Computed values

TaCuGa2 (space group P4/mmm) by PET-OMAD-S (machine-learned potential) -> volume per atom 14.4 Å³ per atom
Zn2TiSnO6 (space group R3) by DFT (PBEsol) -> volume per atom 10.8 Å³ per atom
BaGa4Zn3 (space group P4/mmm) by r2SCAN meta-GGA -> volume per atom 20.2 Å³ per atom
Al₃AuCuNiZr₃ (space group #174) by vdW-DF2 -> volume per atom 18.1 Å³ per atom
Ti4Fe (space group I4/m) by rev-vdW-DF2 -> volume per atom 15.0 Å³ per atom
Heusler Co2MnGa (space group Fm-3m) by r2SCAN meta-GGA -> volume per atom 11.4 Å³ per atom
Cl₂K₄O (space group #139) by N12 -> volume per atom 29.4 Å³ per atom
AsB₃N₂ (space group #119), +0.75% strain applied along the [110] axis by DFT (PBEsol) -> volume per atom 8.2 Å³ per atom